First-principles data

r²SCAN predicts that an In atom (bonded to 5 O and 1 H; to 6 O without the defect; 2.07 Å from the defect) at interstitial H (charge -1; as H on metal; nearest metals Ga at 1.6 Å, In at 2.1 Å, In at 2.6 Å, In at 3.2 Å and In at 3.5 Å) in amorphous InGaO_x (In/Ga = 2/1) (remark: not checked against measurements; a learned potential made the glass; usually not the lowest form at this charge; without the cell's charged background, about 0.2 eV higher per unit of positive charge; with the core hole its sign may differ) has an initial-state In 1s core-level shift (CLS) from the mean In binding energy in the defect-free film of 0.24 eV and an initial-state In 1s core-level binding energy shift relative to the same atom in the defect-free structure of -0.26 eV.